DFT results

r2SCAN+rVV10 and r2SCAN predicts that In2AsP [I-42d] (remark: signs depend on the cell's orientation) has a piezoelectric stress constant (e14) of 0.02 C m⁻² and a piezoelectric stress constant (e36) of 0.02 C m⁻².

r2SCAN+U and HSE06 predicts that InCrVF6 [P312] (remark: signs depend on the cell's orientation) has a piezoelectric stress constant (e14) of -0.02 C m⁻² and a piezoelectric stress constant (e22) of -0.10 C m⁻².

r²SCAN predicts that Na2PtF6 [P321] (remark: signs depend on the cell's orientation) has a piezoelectric stress constant (e11) of 0.04 C m⁻² and a piezoelectric stress constant (e14) of -0.01 C m⁻².

r²SCAN predicts that iodide sodalite (Na4Al3Si3O12I) (remark: signs depend on the cell's orientation) has a piezoelectric stress constant (e14) of 0.29 C m⁻².

r2SCAN+U and HSE06 gives CaLaCrTaO6 [Pc] (remark: signs depend on the cell's orientation) a piezoelectric stress constant (e11) of 0.02 C m⁻², a piezoelectric stress constant (e12) of -0.19 C m⁻², a piezoelectric stress constant (e13) of -0.29 C m⁻², a piezoelectric stress constant (e15) of 0.08 C m⁻², a piezoelectric stress constant (e24) of -0.06 C m⁻² and a piezoelectric stress constant (e26) of -0.05 C m⁻².

r²SCAN gives La3InO6 [Cmc2_1] (remark: signs depend on the cell's orientation) a piezoelectric stress constant (e15) of 0.29 C m⁻², a piezoelectric stress constant (e24) of 0.37 C m⁻², a piezoelectric stress constant (e31) of -0.07 C m⁻², a piezoelectric stress constant (e32) of 0.08 C m⁻² and a piezoelectric stress constant (e33) of 0.22 C m⁻².

r2SCAN+rVV10 and r2SCAN gives HfTe5 [Cm] (remark: signs depend on the cell's orientation) a piezoelectric stress constant (e11) of -0.26 C m⁻², a piezoelectric stress constant (e12) of -0.42 C m⁻², a piezoelectric stress constant (e13) of -0.36 C m⁻², a piezoelectric stress constant (e15) of -0.26 C m⁻², a piezoelectric stress constant (e24) of -0.45 C m⁻² and a piezoelectric stress constant (e26) of -2.39 C m⁻².

r²SCAN gives BaCu2SnS4 [P3_121] (remark: signs depend on the cell's orientation) a piezoelectric stress constant (e11) of 0.14 C m⁻² and a piezoelectric stress constant (e14) of -0.03 C m⁻².